Formula  Case  Theory  Remark  Result
GaN(0001) (0.75 ML OH and 0.25 ML H$_2$O filling the Ga top sites) + 5.7 HCl adsorbed per nm²  surface area of 1.05 nm² per cell  r²SCAN+rVV10  a rebuilt layer, which a real surface needn't reach; from a provisional projection; the polar slab has an unscreened field; the starting surface has a lower form  Cl-Ga ICOHP (avg.), added Cl attached to 1 Ga -6.40 eV; mean Cl-Ga bond order (ICOBI) for added Cl bonded to 1 Ga 0.79
rearranged bare β-Ga$_2$O$_3$(010) after HCl adsorption to a coverage of 0.7 nm⁻²  surface area of 1.37 nm² per cell  r²SCAN+rVV10  a rebuilt layer, which a real surface needn't reach; from a provisional projection  Cl-Ga ICOHP (avg.), added Cl attached to 2 Ga -4.20 eV; mean Cl-Ga bond order (ICOBI) for added Cl bonded to 2 Ga 0.50